First-principles data

gas-phase dissociative electron attachment e⁻ + MgH(OEt) → MgH + OEt⁻ by B2GP-PLYP-D3(BJ)//ωB97X-D3(BJ) (remark: not checked against measurements) → reaction threshold energy from thermochemistry at 0 K 2.56 eV
gas-phase dissociative ionization e⁻ + c-C4H2F4 → C4HF4 (SMILES FC1(F)[C]=CC1(F)F) + H⁺ + 2 e⁻, parent molecule: 3,3,4,4-tetrafluorocyclobutene by B2GP-PLYP-D3(BJ)//ωB97X-D3(BJ) (remark: this method's mean absolute error is over its lab check's limit) → reaction threshold energy from thermochemistry at 0 K 18.53 eV
gas-phase EI fragmentation RhOCl + e⁻ → [RhO]⁺ + Cl + 2e⁻ by PBE0-D3(BJ)//ωB97X-D3(BJ) (remark: not checked against measurements) → reaction threshold energy from thermochemistry at 0 K 12.01 eV
the gas-phase dissociative electron attachment e⁻ + MoO2(OEt) → MoO(OEt) + O⁻ by CCSD(T)//ωB97X-D3(BJ) (remark: not checked against measurements; some of this molecule's thresholds have a large triples correction) → reaction threshold energy from thermochemistry at 0 K 5.04 eV
the gas-phase dissociative ionization e⁻ + Mg(iPr)Cl → Mg(iPr)⁺ + Cl + 2 e⁻ by PBE0-D3(BJ)//ωB97X-D3(BJ) (remark: not checked against measurements) → reaction threshold energy from thermochemistry at 0 K 11.05 eV
the gas-phase ion-pair formation e⁻ + WCl2Br2 → WCl2Br⁺ + Br⁻ + e⁻ by CCSD(T)//ωB97X-D3(BJ) (remark: not checked against measurements; a ground state's spin is unsure) → reaction threshold energy from thermochemistry at 0 K 8.04 eV
gas-phase EI fragmentation WH2Cl2 + e⁻ → [WH2Cl]⁺ + Cl + 2e⁻ by B2GP-PLYP-D3(BJ)//ωB97X-D3(BJ) (remark: not checked against measurements) → reaction threshold energy from thermochemistry at 0 K 12.89 eV
gas-phase ion-pair formation e⁻ + SnMe3(SiCl3) → SnMe3⁺ + SiCl3⁻ + e⁻ by PBE0-D3(BJ)//ωB97X-D3(BJ) (remark: not checked against measurements) → reaction threshold energy from thermochemistry at 0 K 6.46 eV
gas-phase ion-pair formation e⁻ + BMe2(SiCl3) → BMe(SiCl3)⁺ + CH3⁻ + e⁻ by CCSD(T)//ωB97X-D3(BJ) (remark: not checked against measurements) → reaction threshold energy from thermochemistry at 0 K 11.26 eV
gas-phase dissociative ionization e⁻ + ZnH(tBu) → ZnH + tBu⁺ + 2 e⁻ by CCSD(T)//ωB97X-D3(BJ) (remark: not checked against measurements) → reaction threshold energy from thermochemistry at 0 K 9.61 eV
dipolar dissociation (DD) channel e⁻ + ZnCl2(CO) → Cl⁻ + [ZnCl(CO)]⁺ + e⁻ (gas phase) by ωB97M-V//ωB97X-D3(BJ) (remark: not checked against measurements) → reaction threshold energy from thermochemistry at 0 K 8.03 eV
gas-phase dissociative electron attachment e⁻ + GeH3(tBu) → GeH3 + tBu⁻ by CCSD(T)//ωB97X-D3(BJ) (remark: not checked against measurements) → reaction threshold energy from thermochemistry at 0 K 3.05 eV